DFT results

Formula  Space group  Theory  Result
BeIrSi  No. 216  r2SCAN  density 9.16 g/cm³; states at Fermi level 0.37 per eV per atom
BaPbC2O6  No. 25  r2SCAN  density 5.85 g/cm³; energy above competing phases 61 meV/atom; cohesive energy 5.62 eV/atom
MnHfAs  No. 62  r2SCAN  density 10.71 g/cm³; cohesive energy 4.92 eV/atom; states at Fermi level 0.56 per eV per atom
LiYTe2  P-3m1  r2SCAN  density 5.05 g/cm³; energy above competing phases -28 meV/atom; cohesive energy 4.10 eV/atom
LuRuCH  No. 47  r2SCAN  density 10.17 g/cm³; energy above competing phases 93 meV/atom; cohesive energy 5.51 eV/atom; states at Fermi level 0.33 per eV per atom
GaCuGe2P4  No. 112  r2SCAN  density 4.32 g/cm³; energy above competing phases -8 meV/atom; cohesive energy 3.75 eV/atom
SnPdRhSc  No. 216  r2SCAN  density 9.13 g/cm³; energy above competing phases 44 meV/atom; cohesive energy 5.08 eV/atom; states at Fermi level 0.58 per eV per atom
Re2ThSiC  No. 63  r2SCAN  density 13.20 g/cm³; energy above competing phases -29 meV/atom; cohesive energy 7.19 eV/atom; states at Fermi level 0.52 per eV per atom